Computed values

With r2SCAN with HSE06 band edges, we obtain for interstitial Ga in GaIn7O12 (C2/c, no. 15) (under the most favorable growth conditions for the defect) (remark: further charges may be stable) an energy of formation for net charge +1 with the electron chemical potential at the VBM of 0.80 eV.
Calculations on interstitial Sn in O12P3RbSn2 (R-3, no. 148) (under the most favorable growth conditions for the defect) with r2SCAN with HSE06 band edges (remark: further charges may be stable) yield an energy of formation for net charge +1 with the electron chemical potential at the VBM of 0.24 eV.
With r2SCAN with HSE06 band edges, we obtain for Mg at the Sc position in double perovskite Ba2O6ScTa (Fm-3m, no. 225) (under the most favorable growth conditions for the defect) an energy of formation for net charge +2 with the electron chemical potential at the VBM of -0.09 eV, an energy of formation for net charge 0 with the electron chemical potential at the VBM of 1.04 eV and an energy of formation for net charge -1 with the electron chemical potential at the VBM of 1.61 eV.
Calculations on Cl on O's site in CaSnO3 (R-3) (in the growth that favours it most) with r2SCAN with HSE06 band edges (remark: further charges may be stable) yield an energy of formation for net charge +1 with the electron chemical potential at the VBM of -1.22 eV.
With r2SCAN with HSE06 band edges, we obtain for interstitial F in L-FMg2N (under the most favorable growth conditions for the defect) an energy of formation for net charge +2 with the electron chemical potential at the VBM of 1.57 eV and an energy of formation for net charge 0 with the electron chemical potential at the VBM of 2.94 eV.
Calculations on vanadium at the Bi position in Bi6O20P4Sr (P-1, no. 2) (Wyckoff position 2i (0.33, 0.13, 0.51), at the chemical potential limit that most favours the defect) with r2SCAN with HSE06 band edges yield an energy of formation for net charge +2 with the electron chemical potential at the VBM of -3.54 eV, an energy of formation for net charge +1 with the electron chemical potential at the VBM of -1.38 eV, an energy of formation for net charge 0 with the electron chemical potential at the VBM of 1.10 eV, an energy of formation for net charge -1 with the electron chemical potential at the VBM of 4.71 eV and an energy of formation for net charge -2 with the electron chemical potential at the VBM of 9.21 eV.